First-principles data

According to vdW-DF-C09, a free-standing 2D crystal of GaTeSiAs in P3m1, trigonal (3 ML) (remark: doubtful) has a conduction band minimum below the vacuum level of 4.76 eV.

At the DFT (LDA) level, the (100) surface of MnCoNi2 in I4/mmm (3.5 Å film) shows an electronic DOS in a window of about ±0.2 eV centered on the Fermi energy of 1.326 states/eV per atom, a spin polarisation of the electronic states near the Fermi level of -64.37 % and a maximum atom-resolved spin moment of 3.877 μ_B.